DFT results

crystal & system & functional & remark & maximum zone-center phonon frequency (no LO-TO splitting) [cm^-1] \\
\hline
pyrochlore Lu$_2$Ti$_2$O$_7$ & uniaxial strain ε = -1% along [001] & DFT (r2SCAN) & without LO-TO splitting & 812 \\